DFT results

With DD-RSH-CAM, we obtain for the N interstitial in luzonite-type Ga₀.₇₅Al₀.₂₅As (atomically ordered alloy) (remark: a lower state may be missing; this method missed its lab check on levels) a zero phonon line (electron capture at charge 0) of 1.01 eV, a relaxation energy (electron capture at charge 0) of 0.50 eV, a mean phonon energy (electron capture at charge 0) of 30 meV, a lower bound on the Huang Rhys factor (electron capture at charge 0) of 16.7, a classical barrier to nonradiative capture (electron capture at charge 0) of 0.13 eV and an emission peak if radiative (electron capture at charge 0) of 0.51 eV.

With DD-RSH-CAM, we obtain for the Al interstitial in CdTe (remark: a lower state may be missing; a charge may not be stable; the guest may have taken a host atom's site; this method missed its lab check on levels) a zero phonon line (hole capture at charge +2) of 1.03 eV.

With r2SCAN+rVV10 with HSE06 band edges, we obtain for Pd on Zn's site in MgZnSe2 in P-4m2 (an ordered alloy) a zero phonon line (hole capture at charge -1) of 1.69 eV, a relaxation energy (hole capture at charge -1) of 0.30 eV, a mean phonon energy (hole capture at charge -1) of 26 meV, a lower bound on the Huang Rhys factor (hole capture at charge -1) of 11.6, a classical barrier to nonradiative capture (hole capture at charge -1) of 1.57 eV and an emission width at 300 K (hole capture at charge -1) of 0.31 eV.

With r2SCAN with HSE06 band edges, we obtain for a substitutional Cu impurity at the Y site in yttrium aluminum garnet (Y₃Al₅O₁₂) (remark: this method missed its lab check on levels) a zero phonon line (hole capture at charge -2) of 4.07 eV, a relaxation energy (hole capture at charge -2) of 1.14 eV, a mean phonon energy (hole capture at charge -2) of 59 meV, a lower bound on the Huang Rhys factor (hole capture at charge -2) of 19.2, a classical barrier to nonradiative capture (hole capture at charge -2) of 1.89 eV and an emission width at 300 K (hole capture at charge -2) of 0.68 eV.

Calculations on Ag on B's site in zinc-blende BP in F-43m with r2SCAN with HSE06 band edges yield a zero phonon line (hole capture at charge -1) of 1.22 eV, a relaxation energy (hole capture at charge -1) of 0.09 eV, a mean phonon energy (hole capture at charge -1) of 83 meV, a lower bound on the Huang Rhys factor (hole capture at charge -1) of 1.0, a classical barrier to nonradiative capture (hole capture at charge -1) of 3.82 eV and an emission width at 300 K (hole capture at charge -1) of 0.21 eV.

Calculations on Sn on Mg's site in MgAl2O4 spinel in Fd-3m with r2SCAN with HSE06 band edges yield a zero phonon line (hole capture at charge +1) of 4.05 eV, a relaxation energy (hole capture at charge +1) of 1.26 eV, a mean phonon energy (hole capture at charge +1) of 86 meV, a lower bound on the Huang Rhys factor (hole capture at charge +1) of 14.6, a classical barrier to nonradiative capture (hole capture at charge +1) of 1.55 eV and an emission width at 300 K (hole capture at charge +1) of 0.81 eV.

Calculations on Zr on Zn's site in Zn4SeS3 in P-43m (an ordered alloy) with HSE06 yield a zero phonon line (hole capture at charge +1) of 1.57 eV, a relaxation energy (hole capture at charge +1) of 0.39 eV, a mean phonon energy (hole capture at charge +1) of 34 meV, a lower bound on the Huang Rhys factor (hole capture at charge +1) of 11.5, a classical barrier to nonradiative capture (hole capture at charge +1) of 0.89 eV and an emission peak if radiative (hole capture at charge +1) of 1.18 eV.

With r2SCAN with HSE06 band edges, we obtain for the B interstitial in ordered In₀.₂₅Al₀.₇₅P in P-43m (atomically ordered alloy) (remark: a lower state may be missing) a zero phonon line (hole capture at charge 0) of 1.71 eV, a relaxation energy (hole capture at charge 0) of 0.14 eV, a mean phonon energy (hole capture at charge 0) of 51 meV, a lower bound on the Huang Rhys factor (hole capture at charge 0) of 2.8, a classical barrier to nonradiative capture (hole capture at charge 0) of 4.21 eV and an emission width at 300 K (hole capture at charge 0) of 0.23 eV.

Calculations on a substitutional Sc impurity at the Mg site in ordered Mg₀.₇₅Cd₀.₂₅Te in P-43m (atomically ordered alloy) with r2SCAN+rVV10 with HSE06 band edges + a polaron self-interaction correction (remark: this method missed its lab check on levels) yield a zero phonon line (hole capture at charge 0) of 1.94 eV, a relaxation energy (hole capture at charge 0) of 0.24 eV, a mean phonon energy (hole capture at charge 0) of 22 meV, a lower bound on the Huang Rhys factor (hole capture at charge 0) of 10.9, a classical barrier to nonradiative capture (hole capture at charge 0) of 2.94 eV and an emission width at 300 K (hole capture at charge 0) of 0.27 eV.

With HSE06, we obtain for vanadium (V, which isn't a vacancy) on Al's site in InAl7N8 in Cm (an ordered alloy, on the 4b site with 4 N neighbours at a mean 1.90 Å) (remark: this method missed its lab check on levels) a zero phonon line (electron capture at charge +1) of 2.37 eV, a relaxation energy (electron capture at charge +1) of 0.83 eV, a mean phonon energy (electron capture at charge +1) of 93 meV, a lower bound on the Huang Rhys factor (electron capture at charge +1) of 8.9, a classical barrier to nonradiative capture (electron capture at charge +1) of 0.72 eV and an emission peak if radiative (electron capture at charge +1) of 1.54 eV.